DFT results

compound	symmetry	theory	remark	ΔH_mix relative to CuGa2S3Br (Cm) and CuAl2S3Br (Cm) [meV/atom]
AlBrCuGaS3	Cm	HSE06	doubtful: it includes the strain energy of another functional's geometry	-2.274